Simulation summary

CaFe2Si4O12 (C2) by HSE06 → sizes of the largest moments within atomic spheres (Fe) 4.09 μB, sizes of the largest moments within atomic spheres (O) 0.12 μB
Ru3RhAl4 (I4/mmm) by r2SCAN → plasma frequency 6.38 eV, rms Fermi velocity 6.19 ×10⁵ m/s, resistivity times mean free path 8.41 ×10⁻¹⁶ Ω m², lowest plasma frequency 5.92 eV, highest plasma frequency 6.60 eV, resistivity times mean free path along best axis 7.88 ×10⁻¹⁶ Ω m²
RbCl2F8 (C2/m) by r2SCAN → mean Bader charge (Rb) 0.95 e, mean Bader charge (Cl) 1.43 e, mean Bader charge (F) -0.48 e
K2BeO2 (P21/c) by r2SCAN → hole mass (along a) 2.1 m_e, hole mass (along b) 44 m_e
V2Os3Si2 (R3m) by r2SCAN → interband ε2 (0.5 eV) 0.29, interband ε2 (0.75 eV) 2.2, interband ε2 (1 eV) 4.5, interband ε2 (1.25 eV) 19, interband ε2 (1.5 eV) 24, interband ε2 (2 eV) 27
Sr2PtP2 (C2/m) by r2SCAN → bulk modulus 69 GPa
YMgPt2Ga4 (Amm2) by r2SCAN → states at the Fermi level 0.32 per eV per atom
Na5AsS4Cl2 (Amm2) by r²SCAN + SOC → valence spin splitting 0.00 meV, conduction spin splitting 0.00 meV
CsAcS2 (R-3m) by r²SCAN+rVV10 shifted to the HSE06 gap → refractive index at 589 nm (across c) 2.17, refractive index at 589 nm (along c) 2.09
AlTeI (C2/m) by HSE06 → calculated band gap 2.43 eV
Y2MoO3(SeO3)3 (P-1) by r2SCAN → elastic constant (C45) 5.1 GPa, elastic constant (C46) 1.5 GPa, elastic constant (C56) 5.0 GPa
TaNbGe2As2 (P4mm) by r2SCAN → shear modulus 99.6 GPa, Young's modulus 246 GPa, Poisson ratio 0.23, density 9.28 g/cm³, hydrostatic bulk modulus 153 GPa, universal anisotropy index 0.19
Ba2MgAg (Cmcm) by r2SCAN → resistivity times mean free path along worst axis 23.6 ×10⁻¹⁶ Ω m²
C20H22N4O6S2 (P-1) by r²SCAN+rVV10 → electron mass (at 11° from b) 6.5 m_e, electron mass (at 13° from the normal to the bc plane) 32 m_e
pyrochlore gadolinium digermanate by r²SCAN shifted to the HSE06 gap → onset of direct absorption at 10 per μm 5.80 eV, direct absorption at 589 nm 0.00 per μm, efficiency of an ideal solar cell 0.5 μm thick by direct absorption 0.0 %
Ba6PdAu (R-3) by r2SCAN → net moment 0.07 μB/atom
Sr2Pd3CuAs4 (P-4m2) by r2SCAN → electrons per atom (filled shells, As 4p) 3.9, band centre from the Fermi level (filled shells, As 4p) -3.45 eV
inverse perovskite Nd3PbN by r²SCAN+rVV10 → bulk modulus 85 GPa
RbK2AcI6 (R3) by r²SCAN+rVV10 → band centre from the valence band top (filled shells, Ac 5f) -1.25 eV, electrons per atom (filled shells, I 5p) 5.5, band centre from the valence band top (filled shells, I 5p) -0.67 eV
RbLi6IrO6 (R-3m) by r2SCAN → distance to the next valence band of its spin 0.34 eV
Rb2TaNbO6 (Fm-3m) by r²SCAN + SOC → valence spin splitting 0.00 meV, valence spin splitting coefficient α 0.00 eV Å, conduction split off energy 0.24 eV, conduction spin splitting 0.00 meV, conduction spin splitting coefficient α 0.00 eV Å
CsSnSe3 (P-1) by HSE06 → calculated band gap 1.89 eV
CaRhPtGe2 (I-4m2) by r2SCAN → wavelength (dip in reflectance) 400 nm, reflectance (dip in reflectance) 37 %
Cr4RuIr (F-43m) by r2SCAN → unscreened plasma energy of free electrons 4.63 eV, lowest plasmon 10.40 eV, plasmonic quality −ε1/ε2 at 633 nm 0.06, sunlight absorbed by an opaque piece 32 %, daylight through a 10 nm film 9 %, mean interband ε2 from 800 to 2500 nm 69